Calculated properties

1. ZrSi2 in Cmcm, off-stoichiometric, +0.2 at.% Si: PBEsol + dilute-defect thermodynamics (remark: the same calculation in r2SCAN missed its lab check on diffusion in compounds) Q_eff (E_f + E_m) for diffusion via Si vacancies, ∥ a, 300 °C 3.06 eV, Q_eff (E_f + E_m) for diffusion via Si interstitials, ∥ a, 300 °C 3.22 eV
2. Rh2Si in Pnma, off-stoichiometric, +0.2 at.% Rh: r2SCAN + dilute-defect thermodynamics (remark: this method missed its lab check on diffusion in compounds; a lower path may exist) effective activation energy of Si vacancy diffusion along the c axis at 300 °C (formation + migration) 3.65 eV, apparent c-axis diffusion activation energy at 300 °C, Rh antisite–vacancy complex mechanism, formation plus migration 3.24 eV, effective activation energy for divacancy-mediated diffusion along the c axis at 300 °C (formation + migration) 3.58 eV
3. CaSi in Cmcm, off-stoichiometric, +0.2 at.% Si: r2SCAN + dilute-defect thermodynamics (remark: this method missed its lab check on diffusion in compounds; a lower path may exist; uses lower magnetic states in which it wasn't relaxed) apparent activation energy of b-axis diffusion at 300 °C, Si vacancy mechanism, formation plus migration 6.13 eV, Q_eff ∥ b (300 °C, Ca antisite-vacancy pair, formation + migration) 10.14 eV, Q_eff ∥ b (300 °C, Si antisite-vacancy pair, formation + migration) 0.99 eV, total effective activation energy along b for diffusion by vacancy pairs (divacancies) at 300 °C, formation plus migration 4.68 eV, E_a^eff (Ca_i, b axis, 300 °C), formation + migration 6.46 eV, E_a^eff (Si_i, b axis, 300 °C), formation + migration 2.17 eV
4. LaSi2 in I41/amd, off-stoichiometric, +0.2 at.% La: RPBE + dilute-defect thermodynamics (remark: the same calculation in r2SCAN missed its lab check on diffusion in compounds) effective activation energy of Si vacancy diffusion along the c axis at 300 °C (formation + migration) 0.48 eV, apparent c-axis diffusion activation energy at 300 °C, La antisite–vacancy complex mechanism, formation plus migration 3.77 eV